DFT results

SevenNet-0 (machine-learned potential) predicts that tetragonal B7PSb6 (space group I-4m2, No. 119) has a volume of 17.4 Å³/atom. PBEsol gives trigonal HgCd5S3Se3 (space group P3m1, No. 156) a shear modulus (Hill average) of 16.19 GPa, a Young's modulus (Hill average) of 44.31 GPa, an elastic constant C11 of 83.17 GPa, an elastic constant C12 of 44.96 GPa and an elastic constant C13 of 39.89 GPa. HSE06 predicts that tetragonal TaNiAl2 (space group P4/mmm, No. 123) has an elastic constant C13 of 127.2 GPa, an elastic constant C33 of 230.2 GPa, an elastic constant C44 of 125.3 GPa, a Poisson's ratio (Hill average) of 0.274, a longitudinal speed of sound in a polycrystal of 5.808 km/s and a transverse speed of sound in a polycrystal of 3.243 km/s. PBEsol predicts that orthorhombic HfZrNi4B4 (space group Cmmm, No. 65) (+1.2% shear deformation between [001] and [010]) (remark: without LO-TO splitting) has a highest zone-center phonon of 705 cm-1. AM05 gives hexagonal CdZnSn (space group P63mc, No. 186) (cell parameters taken from MgZnSn) a calculated band gap of 0.00 eV. MACE-MPA-0 (machine-learned potential) predicts that orthorhombic Mn4ZnGa3Ge4 (space group Amm2, No. 38) has a shear modulus (Hill average) of 49.54 GPa, a Young's modulus (Hill average) of 125.5 GPa, a highest zone-centre vibration of the computed cell of 215.8 cm⁻¹, an energy of mixing from MnGaGe and MnZnGe in the I4/mmm structure of 3.765 meV/atom, a Poisson's ratio (Hill average) of 0.266 and a longitudinal speed of sound in a polycrystal of 4.630 km/s. r²SCAN gives Ta2Pb2CGe3 (space group Pmm2) a formation energy of 0.59 eV/atom. PBEsol predicts that BaSr2Ca2Te5 (space group C2/m) has a formation energy of -1.70 eV/atom. HSE06 gives FrYTe2 (space group P63/mmc) a formation energy of -1.58 eV/atom. PBEsol gives orthorhombic MgCdSSe (space group Pmm2, No. 25) a lowest optical phonon at the zone centre (negative if imaginary) of 62.66 cm⁻¹, a mean lattice thermal conductivity at 300 K of 7.944 W/(m K) and a mean lattice thermal conductivity at 300 K with a single isotope of each element of 8.196 W/(m K). PET-OMat-S (machine-learned potential) gives tetragonal Na2LiPSe4 (space group I-4, No. 82) a formation energy of -0.76 eV/atom. PBEsol+D3 gives tetragonal InGaAsBi (space group P-4m2, No. 115) a density of states within about 0.2 eV of the Fermi level of 0.069 states/eV per atom. PBEsol predicts that MnRh2Ti (space group Fm-3m) has a volume of 13.9 Å³/atom. HSE06 predicts that trigonal LiTlZrF6 (space group P312, No. 149) (-3% equibiaxial strain in (0001)) has a calculated smallest direct gap of 6.717 eV. PET-OMat-S (machine-learned potential) gives cubic ScRh3 (space group Pm-3m, No. 221) (cell parameters taken from TaRh3) (remark: without LO-TO splitting) a highest zone-center phonon of 251 cm-1. r²SCAN gives orthorhombic Ni5Al3 (space group Cmmm, No. 65) (-1% equibiaxial strain in (100)) a density of states within about 0.2 eV of the Fermi level of 0.440 states/eV per atom, an energy relative to the unstrained cell of 1.377 meV/atom and a mean in-plane stress, positive in tension of -2.075 GPa.